Crystal & Space group & Theory & Result \\
\hline
BiBa$_{4}$KP$_{2}$ & #63 & HSE06 & computed band gap 0.6 eV \\
Ni$_{2}$TiMgH$_{6}$ & #38 & r²SCAN & density 4.51 g/cm³; energy above competing phases 33 meV/atom; cohesive energy 3.22 eV/atom; states at Fermi level 0.22 per eV per atom \\